Simulation summary

Calculations on an AlAsO4(100) slab in #65 (15.0 Å film) with vdW-DF-cx (remark: doubtful: it includes the strain energy of another functional's geometry) yield a surface energy per unit area of 2.4 J/m².